Simulation summary

formula, space group, system, method, remark, surface energy per unit area [J m⁻²]
Ni2SiGe (110), No. 26, 8.7 Å film, rev-vdW-DF2, doubtful: it includes the strain energy of another functional's geometry, 1.6